Simulation summary

Q: What does rev-vdW-DF2 give for the elementary step Ti(NH₃)F* → TiF* + NH₃* on TiN(100) with mixed N/Ti termination?
A: The Ti-N distance in the transition state (breaking bond) is 2.75 Å, the magnitude of the transition state's imaginary frequency (rigid slab) is 152 cm-1, the net Bader charge on the adsorbate in the transition state is 0.58 e and the zero-point correction to the forward barrier is -0.01 eV.

Q: What does rev-vdW-DF2 give for the reaction Ti(CH3NCH2)* → Ti* + CH3NCH2* on Si-terminated C54-TiSi2(111) (remark: the saddle has no imaginary mode on a rigid slab; an earlier saddle may be higher)?
A: The Ti-N distance in the transition state (breaking bond) is 2.70 Å, the net Bader charge on the adsorbate in the transition state is -0.34 e and the zero-point correction to the forward barrier is -0.01 eV.